Simulation summary

| crystal | space group | system | theory | remark | result |
|---|---|---|---|---|---|
| rhombohedral At2Pb | R-3m, rhombohedral | nanosheet, 2 ML | LAK | - | CBM effective mass 0.18 m0 |
| orthorhombic AsCoS | Pmn21, orthorhombic | neutral S self-interstitial (S_i), 24-atom host supercell | WC | - | mean density of states in a window of roughly ±0.4 eV centred on E_F 0.357 states/eV per atom; degree of spin polarisation around E_F -4.47 %; total magnetization of the cell 0.579 μ_B; max. atomic spin moment m_s 0.400 μ_B |
| NiAgS4 | P2/c | neutral S-on-Ni antisite, 24-atom cell | r2SCAN | - | average displacement of first-nearest-neighbor atoms away from the defect site 0.169 Å; maximum host-atom displacement 0.217 Å |
| BaAu2AlSn | P4/nmm | - | vdW-DF2 | - | mean density of states in a window of roughly ±0.4 eV centred on E_F 0.494 states/eV per atom |
| Mg14InBi | P4/mmm | neutral Mg interstitial, 32-atom cell | r2SCAN | - | mean density of states in a window of roughly ±0.4 eV centred on E_F 0.384 states/eV per atom |
| orthorhombic ordered Mn2Ga0.5Al0.5 | Cmmm, orthorhombic | (100) surface plane, 7.8 Å slab | HISS | doubtful | degree of spin polarisation around E_F -25.51 % |
| tetragonal NbTi | I4/mmm, tetragonal | (110) surface plane, 11.4 Å slab | PBEsol | - | surface energy 2.13 J/m² |
| trigonal As2In3P | P-3m1, trigonal | neutral In vacancy (V_In) (next to 6 As), 24-atom supercell, elemental reference states | r2SCAN | doubtful: it includes the strain energy of another functional's geometry | energy of formation 2.16 eV |
| monoclinic In5Te6 | C2/m, monoclinic | neutral Te vacancy (V_Te) (site 2 of 2), In-rich limit, 33-atom supercell | r2SCAN | - | energy of formation 0.86 eV |
| tetragonal PtS | - | Pt-site Mo (Mo_Pt), x_Mo = 25% | r2SCAN | doubtful: the cells may differ in a second way, such as a distortion that only some of them made, so their differences needn't come from the stated change | average nearest-neighbor distance at the 4-coordinate dopant site 2.381 Å; relative change in mean atomic volume -0.316 % |
| tetragonal AlCu2Pt4Ru | P4/mmm, tetragonal | neutral Ru on the Pt site (Ru_Pt), 32-atom host supercell | SCAN+rVV10 | - | mean density of states in a window of roughly ±0.4 eV centred on E_F 0.813 states/eV per atom |
| rhombohedral BiCdO3 | R3, rhombohedral | - | LDA | - | enthalpy of formation -1.09 eV per atom |
| Ta2Fe3Ga | P63/mmc | - | PBEsol | - | mean density of states in a window of roughly ±0.4 eV centred on E_F 0.894 states/eV per atom; degree of spin polarisation around E_F 5.03 %; modulus of rigidity (Hill average) 114.7 GPa; VRH-averaged elastic modulus E 295.4 GPa; C11 424.8 GPa; C12 143.3 GPa |
| triclinic AuCoF6 | P-1, triclinic | - | r²SCAN+rVV10 | - | unit-cell parameter a 4.854 Å; cell length b 4.904 Å; c-axis length 5.336 Å; density 5.969 g/cm3; average nearest-neighbor distance 1.880 Å; average bond length from Co to its 2 closest atoms 1.757 Å |
| orthorhombic IrRh3 | Pmmm, orthorhombic | - | r2SCAN | - | enthalpy of formation -0.01 eV per atom |
| cubic GaNi4Sc | F-43m, cubic | - | WC | - | mean density of states in a window of roughly ±0.4 eV centred on E_F 0.770 states/eV per atom |
| Mg2Fe3P | R-3m | In substituting for Mg, 12.5% In | PBEsol | not the ground state | unit-cell parameter a 4.913 Å; c-axis length 11.05 Å; average nearest-neighbor distance at the 16-coordinate dopant site 2.858 Å; relative change in mean atomic volume 0.741 % |
| A15 IrV3 | - | vanadium-site Mg (Mg_V), site fraction 1/24 | PBEsol | - | mean density of states in a window of roughly ±0.4 eV centred on E_F 0.775 states/eV per atom |
| HfPo | P63/mmc | (11-20) surface, 5.6 Å film | HSE06 | doubtful: it includes the strain energy of another functional's geometry | surface energy 0.66 J/m² |
| Mg2Cd2Te3S | Cm | - | r2SCAN | - | enthalpy of formation -0.89 eV per atom |
| monoclinic NNi3Pd | C2/m, monoclinic | neutral Ni vacancy (V_Ni) (site 1 of 3), 30-atom supercell, elemental reference states | PET-OMat-S (machine-learned potential) | - | energy of formation 0.82 eV |
| GaAlSSe2 | Cc | - | rMS-RPBEl | - | computed minimum direct band gap 2.666 eV |
| V2NbMoTe8 | Pmm2 | Hf substituting for V (site 1 of 2), 1 in 4 | HSE06 | - | total magnetization of the cell 5.72 μ_B; max. atomic spin moment m_s 1.778 μ_B |
| monoclinic As7GaIn6 | Cm, monoclinic | In-site Al (Al_In) (site 6 of 6), site fraction 1/18 | LDA | doubtful: it includes the strain energy of another functional's geometry | substitution energy E_sub -0.56 eV |
| monoclinic ordered CdS0.6Se0.4 | C2, monoclinic | neutral Cd vacancy (V_Cd) (site 3 of 3), 30-atom supercell, elemental reference states | r²SCAN+D3(BJ) | doubtful: it includes the strain energy of another functional's geometry | energy of formation 4.48 eV |
| CoNi2Sn4 | C2/m | (110) surface, 3.8 Å film | PBEsol | - | computed bandgap 0.00 eV |
| CdP2Sn chalcopyrite | - | Cd-site Ga (Ga_Cd), site fraction 1/8 | HSE06 | - | substitution energy E_sub 0.60 eV |
| Mn5Si3-type Si3Y5 | - | Si-site Pt (Pt_Si), site fraction 1/12 | rMS-RPBEl | doubtful: it includes the strain energy of another functional's geometry | substitution energy E_sub -0.19 eV |
| tetragonal AuCuInPt | I-4m2, tetragonal | Pt-site Fe (Fe_Pt), site fraction 1/8 | r²SCAN+rVV10 | doubtful: it includes the strain energy of another functional's geometry | substitution energy E_sub 1.49 eV |
| trigonal As2BiY3 | P-3m1, trigonal | (10-10) surface plane, 10.7 Å slab | r²SCAN+SOC | - | vacuum work function 3.80 eV |
| monoclinic Pb5SnTe6 | P2/m, monoclinic | neutral Pb on the Te site (Pb_Te) (site 4 of 4), 24-atom host supercell | SCAN | - | computed largest energy gap near the Fermi level 0.253 eV; computed HOMO-LUMO gap 0.000 eV |
| Ti4Si2CN | P-3m1 | Ge substituting for Si, 1 in 8 | HSE06 | - | mean density of states in a window of roughly ±0.4 eV centred on E_F 0.325 states/eV per atom |